alpha-quartz SiO2 (P3221), N on O's site next to interstitial H, charge +1, C1 symmetry by RPBE at r²SCAN's lattice -> H···O distance from the defect H atom to the nearest acceptor it points toward 2.334 angstrom, N-H bond distance at the defect site 1.032 angstrom